At the r2SCAN+rVV10 level, HF-treated TiO2 anatase (101) (bare before treatment, 3.4 HF/nm² adsorbed) (1.16 nm² cell) (remark: a rebuilt layer, which a real surface needn't reach) shows an average Bader charge on added H atoms coordinated to 1 O of 0.63 e and a ⟨d(H–O)⟩ for added H bonded to 1 O of 0.966 angstrom.

At the r2SCAN+rVV10 level, the pristine monoclinic ZrO2(-111) slab after adding 5.3 HF per nm² as adsorbate (1.33 nm² cell) (remark: a rebuilt layer, which a real surface needn't reach) shows an average Bader charge on added F atoms coordinated to 2 Zr of -0.77 e and a ⟨d(F–Zr)⟩ for added F bonded to 2 Zr of 2.193 angstrom.

According to r2SCAN+rVV10, hydroxylated β-Ga2O3(010) (terminal OH: 5.8 nm⁻², bridging OH: 5.8 nm⁻²) after 11.6 OH → Br substitutions per nm² (1.37 nm² cell) (remark: a rebuilt layer, which a real surface needn't reach) has an average Bader charge on added Br atoms coordinated to 1 Ga of -0.49 e and a ⟨d(Br–Ga)⟩ for added Br bonded to 1 Ga of 2.283 angstrom.

At the r2SCAN+rVV10 level, initially bare GaN(10-10), after adsorbing 9.1 HF per nm² (0.99 nm² cell) (remark: a rebuilt layer, which a real surface needn't reach) shows an average Bader charge on added H atoms coordinated to 1 N of 0.47 e and a ⟨d(H–N)⟩ for added H bonded to 1 N of 1.029 angstrom.

According to r2SCAN+rVV10, Ge(100) slab with F surface coverage of 1.6 atoms per square nanometre, built from the bare p(2×2) surface with buckled dimers (1.28 nm² cell) has an average Bader charge on added F atoms coordinated to 1 Ge of -0.72 e and a ⟨d(F–Ge)⟩ for added F bonded to 1 Ge of 1.755 angstrom.

According to r2SCAN+rVV10, β-Si3N4(0001) with 6.0 NH2 and 6.0 NH per nm², after adsorbing 5.3 HCl per nm² (1.50 nm² cell) has an average Bader charge on added H atoms coordinated to 1 N of 0.47 e and a ⟨d(H–N)⟩ for added H bonded to 1 N of 1.039 angstrom.

At the r2SCAN+rVV10 level, the hydroxylated (111) surface of bixbyite In2O3 with 3.4 bridging OH groups per nm², following adsorption of 3.4 HF per nm² (1.78 nm² cell) (remark: a rebuilt layer, which a real surface needn't reach) shows an average Bader charge on added F atoms coordinated to 1 In of -0.77 e and a ⟨d(F–In)⟩ for added F bonded to 1 In of 2.042 angstrom.

According to r2SCAN+rVV10, HCl-treated amorphous Al2O3 (bare before treatment, 14.4 HCl/nm² adsorbed) (1.11 nm² cell) (remark: a rebuilt layer, which a real surface needn't reach; one patch of a glass that a learned potential made) has an average Bader charge on added H atoms coordinated to 1 O of 0.64 e and a ⟨d(H–O)⟩ for added H bonded to 1 O of 0.983 angstrom.

At the r2SCAN+rVV10 level, the pristine monoclinic HfO2(-111) slab after adding 1.5 HBr per nm² as adsorbate (1.31 nm² cell) shows an average Bader charge on added H atoms coordinated to 1 O of 0.60 e and a ⟨d(H–O)⟩ for added H bonded to 1 O of 0.963 angstrom.

According to r2SCAN+rVV10, (101)-oriented α-cristobalite SiO2 with a starting surface fluorine density of 4.9 atoms/nm² and HF then adsorbed to 3.7 molecules/nm² (1.63 nm² cell) (remark: a rebuilt layer, which a real surface needn't reach) has an average Bader charge on added F atoms coordinated to 1 Si of -0.86 e and a ⟨d(F–Si)⟩ for added F bonded to 1 Si of 1.577 angstrom.

At the r2SCAN+rVV10 level, O-covered Ru(0001) at a coverage of 5.3 O atoms/nm², starting from the clean surface (0.76 nm² cell) shows a mean Bader charge (added O bonded to 3 Ru, in an hcp hollow) of -0.89 e and a mean O-Ru bond length (added O bonded to 3 Ru, in an hcp hollow) of 1.995 Å.

At the r2SCAN+rVV10 level, Cl-covered Cu(100) at a coverage of 15.8 Cl atoms/nm², starting from the clean surface (1.01 nm² cell) (remark: a rebuilt layer, which a real surface needn't reach) shows an average Bader charge on added Cl atoms coordinated to 3 Cu of -0.55 e and a ⟨d(Cl–Cu)⟩ for added Cl bonded to 3 Cu of 2.331 angstrom.

At the r2SCAN+rVV10 level, AlN(10-10), with one NH2 on each top Al and one H on each top N, after adsorbing 6.5 HF per nm² (0.93 nm² cell) shows an average Bader charge on added F atoms coordinated to 1 Al of -0.89 e and a ⟨d(F–Al)⟩ for added F bonded to 1 Al of 1.685 angstrom.

At the r2SCAN+rVV10 level, a rearranged form of bare C54-TiSi2(001), after adsorbing 15.3 H per nm² (1.57 nm² cell) (remark: a rebuilt layer, which a real surface needn't reach) shows a mean Bader charge (added H bonded to 1 Si and 1 Ti) of -0.66 e, a mean H-Ti bond length (added H bonded to 1 Si and 1 Ti) of 1.933 Å and a mean H-Si bond length (added H bonded to 1 Si and 1 Ti) of 1.601 Å.

According to r2SCAN+rVV10, initially bare Si0.5Ge0.5(100), with buckled dimers (p(2×2)), after adsorbing 1.6 HF per nm² (1.23 nm² cell) (remark: one random arrangement of the alloy) has an average Bader charge on added H atoms coordinated to 1 Si of -0.66 e and a ⟨d(H–Si)⟩ for added H bonded to 1 Si of 1.493 angstrom.

According to r2SCAN+rVV10, reconstructed hydroxylated hexagonal La2O3(0001) with OH groups after adsorption of 5.0 HCl/nm² (1.20 nm² cell) (remark: a rebuilt layer, which a real surface needn't reach) has an average Bader charge on added Cl atoms coordinated to 2 La of -0.75 e and a ⟨d(Cl–La)⟩ for added Cl bonded to 2 La of 2.904 angstrom.